DFT results

Task: estimate the SG4 result for an aluminum substitutional on germanium (Al_{Ge}) (site 3 of 6) in tetragonal SnGe5 in P-4m2, tetragonal (1 in 20).
Answer: ΔE_sub 0.36 eV

Q: What does DFT (PBEsol) give for a trigonal Co4NiCu(11-20) slab in P3m1, trigonal (4.9 Å film)?
A: The E_surf is 2.76 J/m2.

Q: What does DFT (PBEsol) give for an orthorhombic Cu2GeS2Te(100) slab in Imm2, orthorhombic (3.9 Å film)?
A: The electron affinity χ is 4.46 eV.

Q: What does LDA+U give for tetragonal LiCaUF8 in I-4, tetragonal?
A: The maximum atom-resolved spin moment is 1.031 μB.

Q: What does AM05 give for an orthorhombic TiPt5(100) slab in Cmmm, orthorhombic (9.7 Å film)?
A: The N(E) within ~0.2 eV of EF is 0.809 states/eV per atom.

Task: estimate the vdW-DF2 result for tetragonal SrRu2SiP in I4mm, tetragonal.
Answer: N(E) within ~0.4 eV of EF 0.435 states/eV per atom

Task: estimate the r2SCAN meta-GGA result for the (010) surface of Au2Ag6Sb in Immm (8.7 Å film).
Answer: E_surf 0.89 J/m2

Q: What does HSE06 hybrid DFT give for Pb substituting for Tl in MgTlF3 in Pm-3m (1 in 8)?
A: The calculated largest spacing between adjacent energy levels near the Fermi level is 4.844 eV and the calculated electronic gap between occupied and empty levels is 0.000 eV.